First-principles data

The Cl-Ta pair (Cl(Se)–Ta(W)) in 2H-tungsten diselenide (P63/mmc) (2H polytype, at the measured lattice, charge 0, atom: Cl with 2 W at 2.47 Å and 1 Ta at 2.50 Å, part of the defect) was studied in HSE06 ΔSCF on r²SCAN geometries (remark: such values missed their lab check, which had only other elements), where its Cl 2p core-level shift with respect to Cl_Se in the +1 charge state equals -0.53 eV.